Calculated properties

* GeTe (germanium telluride) [R3m, #160], polar rhombohedral structure, in uniaxial strain normal to (10-10), lateral lattice held: r2SCAN meta-GGA minimum eigenvalue of the acoustic tensor at 3% tensile strain 0.6 GPa
* ZrS2 (zirconium disulfide) [P-3m1, #164], 1T polytype, shearing of (0001) planes in the [2-1-10] direction, other stresses allowed to relax: r2SCAN+rVV10 (remark: the indices depend on the axes' setting, which may be turned 180° about c from the usual one) minimum eigenvalue of the acoustic tensor at 7% shear strain 1.9 GPa
* InP [P63mc], wurtzite structure, in tension along [2-1-10], other stresses relaxed: r2SCAN meta-GGA minimum eigenvalue of the acoustic tensor at 22.5% tensile strain 6.8 GPa
* RuSi (ruthenium monosilicide) [Pm-3m, #221], one-dimensional strain normal to (111), laterally clamped: r2SCAN meta-GGA minimum eigenvalue of the acoustic tensor at 6% tensile strain 59.5 GPa